{"compound": "Ba1 O18 Pb2 V6", "space_group": "C2", "system": "[001]–[010] shear strain: +3%", "method": "hybrid DFT (HSE06)", "remark": "without LO-TO splitting", "maximum zone-center phonon frequency (no LO-TO splitting) [cm-1]": 1022}
{"compound": "Al1 Fe2 La1", "space_group": "R-3m", "method": "hybrid DFT (HSE06)", "remark": "doubtful; without LO-TO splitting", "maximum zone-center phonon frequency (no LO-TO splitting) [cm-1]": 347}
{"compound": "Au1 Y1", "space_group": "Cmcm", "method": "DFT (PBEsol)", "remark": "without LO-TO splitting", "maximum zone-center phonon frequency (no LO-TO splitting) [cm-1]": 158}
{"compound": "antiperovskite Lu3AlC", "space_group": "Pm-3m", "method": "HSEsol", "remark": "without LO-TO splitting", "maximum zone-center phonon frequency (no LO-TO splitting) [cm-1]": 412}
{"compound": "gamma''-NbNi3", "space_group": "I4/mmm", "system": "+1% uniaxial strain along [110]", "method": "DFT (PBEsol)", "remark": "without LO-TO splitting", "maximum zone-center phonon frequency (no LO-TO splitting) [cm-1]": 248}
{"compound": "Al3 Ga1 P3 Sb1", "space_group": "Cm", "system": "uniaxial [010] strain of -1%", "method": "DFT (PBEsol)", "remark": "without LO-TO splitting", "maximum zone-center phonon frequency (no LO-TO splitting) [cm-1]": 421}
{"compound": "ZrRuTe", "space_group": "F-43m", "system": "+1.6% uniaxial strain along [111]", "method": "DFT (PBEsol)", "remark": "without LO-TO splitting", "maximum zone-center phonon frequency (no LO-TO splitting) [cm-1]": 214}
{"compound": "P6 Sr1", "space_group": "Fddd", "method": "DFT (PBEsol)", "remark": "without LO-TO splitting", "maximum zone-center phonon frequency (no LO-TO splitting) [cm-1]": 434}